Compound & Symmetry & Case & measured & Functional & Remark & Result \\
\hline
Mg$_{3}$SeTe$_{2}$ & P3m1, #156 & - & - & MACE-MPA-0 (machine-learned potential) & - & lowest q = 0 optical phonon frequency ν$_{opt}$ (minus sign if imaginary) 32.01 1/cm \\
CuPt-ordered Ga$_{0.5}$Al$_{0.5}$As & R3m, #160 & ε_[1$\bar{1}$00] = -1.5%, uniaxial & - & PET-OMat-S (machine-learned potential) & - & lowest q = 0 optical phonon frequency ν$_{opt}$ (minus sign if imaginary) 63.10 1/cm \\
Th$_{2}$SbN$_{2}$ & I4/mmm, #139 & -1% (001) biaxial strain & - & GGA-PBEsol & - & lowest q = 0 optical phonon frequency ν$_{opt}$ (minus sign if imaginary) 71.26 1/cm \\
GeSi$_{2}$ & C2/m, #12 & biaxially strained by +3% in the (001) plane, cell otherwise fixed & - & Tersoff (force field) & - & lowest q = 0 optical phonon frequency ν$_{opt}$ (minus sign if imaginary) 150.8 1/cm \\
B20 CoSi & P213 & +1% biaxial strain in the (001) plane, other dimensions held & - & GFN1-xTB (tight binding) & - & lowest q = 0 optical phonon frequency ν$_{opt}$ (minus sign if imaginary) 158.2 1/cm \\
ordered NaTa$_{0.5}$Nb$_{0.5}$S$_{3}$ & Fm$\bar{3}$m, #225 & - & - & GGA-PBE & - & lowest q = 0 optical phonon frequency ν$_{opt}$ (minus sign if imaginary) -96.51 1/cm \\
AsBi$_{3}$ & Cm, #8 & - & - & optB88-vdW & - & lowest q = 0 optical phonon frequency ν$_{opt}$ (minus sign if imaginary) 33.08 1/cm \\
TaSbBr & - & ultrathin sheet & - & GGA-PBE & - & lowest q = 0 optical phonon frequency ν$_{opt}$ (minus sign if imaginary) 74.65 1/cm \\
BiSbO$_{4}$ & Cmmm, #65 & at 8 GPa & - & SevenNet-l3i5+D3(BJ) (machine-learned potential) & - & lowest q = 0 optical phonon frequency ν$_{opt}$ (minus sign if imaginary) -37.05 1/cm \\
Mo$_{3}$HfS$_{8}$ & P$\bar{6}$m2, #187 & - & - & GFN1-xTB (tight binding) & doubtful: it relaxed to a cell whose proportions differ from the given one's by over 8% & lowest q = 0 optical phonon frequency ν$_{opt}$ (minus sign if imaginary) 14.11 1/cm \\
3R-InSe & - & ε_[0001] = +3%, uniaxial & - & r2SCAN+D3(BJ)-ATM & - & lowest q = 0 optical phonon frequency ν$_{opt}$ (minus sign if imaginary) 39.76 1/cm \\
RhPt$_{2}$ & P$\bar{3}$m1, #164 & +0.75% (0001) biaxial strain & - & CHGNet 0.3.0 (machine-learned potential) & - & lowest q = 0 optical phonon frequency ν$_{opt}$ (minus sign if imaginary) 43.92 1/cm \\
wurtzite GaN & P63mc & - & - & PET-OMAD-S (machine-learned potential) & - & lowest q = 0 optical phonon frequency ν$_{opt}$ (minus sign if imaginary) 132.5 1/cm \\
TaNbS$_{5}$ & Pmm2, #25 & - & - & MACE-MPA-0 (machine-learned potential) & - & lowest q = 0 optical phonon frequency ν$_{opt}$ (minus sign if imaginary) -57.03 1/cm \\
CaC2-type BaO$_{2}$ & - & +1% (110) biaxial strain & unstrained BaO2 (I4/mmm): refractive index = 1.85 (at 589 nm, greatest principal value) & GGA-PBE & - & lowest q = 0 optical phonon frequency ν$_{opt}$ (minus sign if imaginary) 101.9 1/cm; average electronic part of the relative permittivity 3.502; polarization-averaged long-wavelength refractive index 1.871 \\
La$_{2}$NiSiO$_{6}$ & P4/mmm, #123 & - & - & GGA-PBEsol & not the ground state & lowest q = 0 optical phonon frequency ν$_{opt}$ (minus sign if imaginary) 86.54 1/cm \\
Cu2S4TiZn & #82 & - & - & GGA-PBE & - & lowest q = 0 optical phonon frequency ν$_{opt}$ (minus sign if imaginary) 75.08 1/cm \\
HfN & P6$_{3}$/mmc, #194 & - & - & PET-MAD-S 1.6 (machine-learned potential) & - & lowest q = 0 optical phonon frequency ν$_{opt}$ (minus sign if imaginary) 132.5 1/cm \\
YMnC & P4/nmm, #129 & - & - & GGA-PBEsol & - & lowest q = 0 optical phonon frequency ν$_{opt}$ (minus sign if imaginary) 99.91 1/cm \\
Sn$_{3}$ZnO$_{4}$ & Pm$\bar{3}$m, #221 & - & - & SevenNet-l3i5 (machine-learned potential) & - & lowest q = 0 optical phonon frequency ν$_{opt}$ (minus sign if imaginary) -350.8 1/cm \\
In6As5Sb & P3m1 & - & - & GGA-PBEsol & - & lowest q = 0 optical phonon frequency ν$_{opt}$ (minus sign if imaginary) 21.32 1/cm \\
ordered Sn$_{0.5}$Ge$_{0.5}$SSe & Pm, #6 & - & - & PBE+D3(BJ) & - & lowest q = 0 optical phonon frequency ν$_{opt}$ (minus sign if imaginary) 73.80 1/cm \\
half-Heusler TiCoSb & F-43m & at 4 GPa & - & LDA+U+SOC & - & lowest q = 0 optical phonon frequency ν$_{opt}$ (minus sign if imaginary) 255.1 1/cm \\
Janus SnSSe & - & at 1.5 GPa & - & PBE+D3(BJ) & - & lowest q = 0 optical phonon frequency ν$_{opt}$ (minus sign if imaginary) 148.6 1/cm \\
WSi$_{2}$ & P4/mmm, #123 & same cell size and shape as FeSi$_{2}$ & - & GGA-PBEsol & - & lowest q = 0 optical phonon frequency ν$_{opt}$ (minus sign if imaginary) 237.8 1/cm \\
hexagonal Ag$_{2}$O & P$\bar{3}$m1, #164 & biaxially strained by +4.5% in the (0001) plane, cell otherwise fixed & - & r²SCAN & - & lowest q = 0 optical phonon frequency ν$_{opt}$ (minus sign if imaginary) 106.2 1/cm \\
TlO$_{4}$Cl & F$\bar{4}$3m, #216 & +2.25% (110) biaxial strain & unstrained TlO4Cl (Pnma): refractive index = 1.6427 (at 589 nm, least principal value) & GGA-PBE & - & lowest q = 0 optical phonon frequency ν$_{opt}$ (minus sign if imaginary) -72.62 1/cm; average electronic part of the relative permittivity 2.470; polarization-averaged long-wavelength refractive index 1.571 \\
ordered W$_{0.5}$Mo$_{0.5}$Te$_{2}$ & Cm, #8 & at 1 GPa & - & PBE+D3(BJ) & - & lowest q = 0 optical phonon frequency ν$_{opt}$ (minus sign if imaginary) 72.91 1/cm \\
Ga3Al3P5As & Pmm2 & - & - & GGA-PBE & - & lowest q = 0 optical phonon frequency ν$_{opt}$ (minus sign if imaginary) 71.32 1/cm; average electronic part of the relative permittivity 9.717; polarization-averaged long-wavelength refractive index 3.117 \\
hexagonal La$_{2}$O$_{3}$ & - & -2.4% (0001) biaxial strain & - & GGA-PBEsol & - & lowest q = 0 optical phonon frequency ν$_{opt}$ (minus sign if imaginary) 103.1 1/cm \\
Ca$_{3}$Zn$_{4}$As$_{4}$ & Immm, #71 & - & - & MACE-MPA-0 (machine-learned potential) & - & lowest q = 0 optical phonon frequency ν$_{opt}$ (minus sign if imaginary) -62.46 1/cm \\
ZnGeN2 & P3m1 & on the lattice of ZnSiN2 & - & PBE+D3 & - & lowest q = 0 optical phonon frequency ν$_{opt}$ (minus sign if imaginary) 96.91 1/cm \\